With GGA-PBE, we obtain for Cd4AlVO8 [No. 10] a d_avg (Cd site to first-shell neighbours) of 2.331 Å.

With GGA-PBE, we obtain for Cd2CuGeO4 [No. 8] a d_avg (Cd site to first-shell neighbours) of 2.521 Å.